Within DD-RSH-CAM, Se substituting for N (Se_N) in wurtzite AlN (remark: a less sure level; may be too shallow; this method missed its lab check) is found to have a transition level ε(+1/0) measured from the VBM of 5.86 eV and a transition level ε(+1/0) measured down from the CBM of 0.54 eV.
magnesium- and tantalum-codoped wurtzite AlN, with 16.7% and 8.33% of cation sites occupied, respectively ((0001)-oriented film at +1% biaxial strain, single Al₃₆Mg₈Ta₄N₄₈ special quasirandom structure, monodomain) was studied in LDA (remark: the same calculation in r2SCAN+rVV10 missed its lab check), where its effective piezoelectric coefficient d33,f of a clamped film along the film normal equals 9.62 pm/V.
An O atom (bonded to 1 In, 1 Ga and 1 Zn; 3.19 Å from the defect) at an O vacancy holding one H (charge -1; as H on metal; the missing O was bonded to 1 In, 1 Ga and 2 Zn; nearest metals Ga at 2.0 Å, In at 2.1 Å, Zn at 2.3 Å, Zn at 2.4 Å and In at 3.6 Å) in non-crystalline InGaZnO₄ was studied in r2SCAN (remark: such values missed their lab check; a learned potential made the glass; it may ionize in a larger cell; metals trap two of the electrons, and in HSE06 such forms are almost never as stable as charge +1), where its ¹⁷O quadrupolar coupling constant C_Q equals 3.81 MHz and its electric-field-gradient (EFG) asymmetry η equals 0.82.
Within r²SCAN+rVV10, polar orthorhombic (Pca21) Hf0.5Zr0.5O2 with Ti on 25% of the cation sites (stress-free, one quasi-random Hf12Zr12Ti8O64 cell) is found to have an ECN of O of 3.2 and an average bond length lav of O of 2.091 Å.
One HCl molecule in organosilicate glass (SiCOH) with two methyl groups to three Si (modelled as Si27C18O45H54) (at one cell's lowest site, centred 2.93 Å from the nearest atom of the undisturbed glass, closest contact H to O 1.85 Å, at rest) was studied in r²SCAN+rVV10 (remark: the glass is a bond-switching model), where its maximum guest harmonic frequency in the frozen-host approximation equals 2600 1/cm, its 2nd highest harmonic frequency of the guest (host atoms fixed) equals 540 1/cm, its 3rd highest harmonic frequency from the guest-only partial Hessian equals 430 1/cm, its 4th largest harmonic wavenumber of the guest species with the host immobilized equals 100 1/cm, its 5th largest harmonic wavenumber of the guest species with the host immobilized equals 50 1/cm and its 6th largest harmonic wavenumber of the guest species with the host immobilized equals 40 1/cm.
Within CCSD(T)//ωB97X-D3(BJ), the gas-phase dissociative electron attachment e⁻ + AsFCl2 → AsFCl⁻ + Cl (remark: not checked against measurements) is found to have a thermodynamic threshold (T = 0 K) of 1.80 eV.
The reaction Cu* + pyridine(g) → Cu(py)* (py = pyridine) at a top Cu atom (originally bonded to 3 I) on CuI(110) slab (A = 1.52 nm² per surface cell) was studied in RPBE//r²SCAN+rVV10 (remark: not checked against measurements; includes a rearrangement of the surface), where its reaction energy of ligand uptake equals -0.19 eV.
a freestanding (001)-oriented HfO₂ thin film 6 cation layers thick, cut from the ferroelectric orthorhombic Pca2_1 phase (polar axis along c, 1×2 supercell (52 Å²) with 2 OH⁻ adsorbed on the positive surface and 2 H⁺ on the negative surface, 1 Ba substituting for Hf and 1 oxygen vacancy, dopants in the outermost cation layer of the positive polar surface) was studied in r²SCAN+rVV10 (remark: this method missed its lab check; the doped film is only metastable with the dopants in the middle; includes a lasting rearrangement of the host with the dopants in the middle), where its segregation energy from the film's middle (negative if favorable) equals -2.502 eV per Ba.
the formation of [TaF(OH)₅]⁻ and H₂O from [TaO(OH)₄(H₂O)]⁻ and HF in aqueous media was studied in ωB97M-V/SMD//B3LYP-D4 with 12 explicit outer waters plus a DLPNO-CCSD(T) correction found without them (remark: not checked against measurements, and ωB97M-V/SMD's mean absolute error on binding constants is 1.8 log units), where its decadic logarithm of Keq at 25 °C equals 3.2.
a pair of neutral F and As atoms in vacuum (ΔE = E_pair − ΣE_atom, lowest electronic state identified) was studied in scalar-relativistic Hartree-Fock (remark: not checked against measurements), where its interaction energy at a separation of 0.15 Å equals 9936.1 eV, its interaction energy at a separation of 0.2 Å equals 5704.1 eV, its interaction energy at a separation of 0.25 Å equals 3660.6 eV, its interaction energy at a separation of 0.3 Å equals 2423.9 eV, its interaction energy at a separation of 0.35 Å equals 1640.2 eV and its interaction energy at a separation of 0.4 Å equals 1143.9 eV.
Within ωB97M-V//ωB97X-D3(BJ), the reaction TaH₂F⁺(g) → TaH₂(g) + F⁺(g) (remark: not checked against measurements; a ground state's spin is unsure) is found to have a dissociation energy at 0 K of 16.43 eV.
Within HSE06, LuPt₂Si (space group Pnma, #62) (DFT structure at the r2SCAN level, a axis longest and c shortest) is found to have a ballistic conductance per unit area across the (111) plane of 0.325 ×10¹⁵ S/m².
Within PBE0-D3(BJ)//ωB97X-D3(BJ), the gas-phase dissociative ionization e⁻ + Ta(NEt2)3 → Ta(NEt2)2 + NEt2⁺ (rearranged) + 2 e⁻ (remark: not checked against measurements) is found to have a thermodynamic threshold (T = 0 K) of 8.69 eV.
Within HSE06, a Ti interstitial (Tiᵢ) in 4H-SiC (4H polytype, charge +1, spin 3/2, about C3v symmetry, nucleus: C with 4 Si at 1.86 to 1.89 Å, 3.94 Å from the atom with the most spin, mean of 3 alike) is found to have a smallest-magnitude principal value of the ¹³C hyperfine tensor of 4.25 MHz, a ¹³C hyperfine tensor eigenvalue with the second-largest absolute value of 4.43 MHz, a principal ¹³C hyperfine coupling constant of largest magnitude of 5.28 MHz and a core contribution to A_iso(¹³C) of 0.01 MHz.
A C atom (in CH3; bonded to 3 H, and to 3 Mo of the surface) of reacted HfCp2Me2 (split into C11H13Hf (on O) and CH3 (on Mo)) on half-monolayer (2×1) phase of O in triply coordinated sites on Mo(110) (θ = 0.89 nm⁻²) was studied in RPBE ΔSCF on r²SCAN+rVV10 geometries (remark: not checked against measurements; other products may be lower), where its core-level C 1s binding-energy shift (relative to C bonded to 3 H and Hf in gaseous HfCp2Me2, after adding the adsorbate-free surface's work function) equals 0.45 eV.
Within r²SCAN with HSE06 band edges, a Ni interstitial (Niᵢ) in ordered Ga₀.₁₂₅Al₀.₈₇₅N (space group Cm, #8) (alloy with ordered site occupancies) (remark: a lower state may be missing) is found to have a maximum stable charge state of 2 e.
O on N's site in a stack of amorphous Al2O3 between TiN(001) electrodes (in the electrode's outer plane at interface 1, at a site bonded to 1 Al + 5 Ti, 8.6×10¹³ per cm²) was studied in PBEsol (remark: one site in one model; includes a wider rearrangement of the stack; only its sign was checked against measurements), where its change in the barrier to electrons at the gate electrode (positive when the effective work function goes up) equals -0.05 eV.
Within r²SCAN+rVV10 with HSE06 band edges, a Fe interstitial (Feᵢ) in zinc-blende AlSb (at the chemical-potential limit giving the lowest formation energy, Δμ(Fe) = -0.1 eV (elemental reference)) (remark: a lower state may be missing; not converged with the cell's size; not checked against measurements) is found to have a defect formation energy at the valence band maximum (q = +2) of 1.45 eV.
Within PBE0-D3(BJ)//ωB97X-D3(BJ), gaseous RuMe⁺ (quintet, cation of: methylruthenium) (remark: a ground state's spin is unsure) is found to have a ΔE_elec(triplet − quintet) of 0.27 eV.
Within HSE06, substitutional defect (SH)_N in an unsupported h-BN monolayer is found to have a most stable charge state for EF at midgap of 0.00 e and a sole stable charge state of 0.00 e.
Within RPBE ΔSCF on r²SCAN+rVV10 geometries, a surface Ni atom (bonded to 4 Si, and to Mg of the adsorbate; level with the adsorbate-free surface's top heavy atom) beside intact adsorbed MgCp2 on bare, unpassivated NiSi(010) (space group No. 62, Pnma setting, b shortest) (θ = 0.89 nm⁻²) (remark: its lab check passed, but had no case like this; the thin slab distorts; the surface is metastable, as it has a lower form; partly dissociated, with a bond stretched by over 18%; its calibration, in a metal, may not carry over; at best metastable, as a reacted form is lower) is found to have a Ni 2p3/2 core-electron binding energy (CEBE) from EF on a scale anchored to one measured line of 853.01 eV.
Ge on a lattice site (Ge_C) in cubic diamond (C) (uncharged) was studied in r2SCAN, where its isotropic on-site force constant of Ge equals 53.8 eV/Å².
a pair of neutral C and Cs atoms in vacuum (different orbitals for different spins, lowest state found) was studied in scalar-relativistic r²SCAN, where its ⟨S²⟩ at 1 Å equals 0.76, its ⟨S²⟩ at 1.1 Å equals 0.76, its ⟨S²⟩ at 1.2 Å equals 0.76, its ⟨S²⟩ at 1.3 Å equals 0.76, its ⟨S²⟩ at 1.4 Å equals 0.76 and its ⟨S²⟩ at 1.5 Å equals 0.76.
Within r²SCAN+rVV10, a shorted capacitor of tetragonal (P4mm) KNbO3 (001) between SrO-ended SrIrO3(001) electrodes (17 cation planes thick, ending in NbO2, cubic perovskite SrIrO3 strained to fit the film, abrupt single-domain model, at the interface that the polarization points away from) (remark: not checked against measurements) is found to have an areal density of Nb(film)–Sr(electrode) contacts of 25.4 per nm², a closest Nb(film)···Sr(electrode) contact of 3.53 Å, an average Nb(film)–Sr(electrode) contact distance of 3.53 Å, an areal density of K(film)–Sr(electrode) contacts of 6.3 per nm², a closest K(film)···Sr(electrode) contact of 4.14 Å and an average K(film)–Sr(electrode) contact distance of 4.14 Å.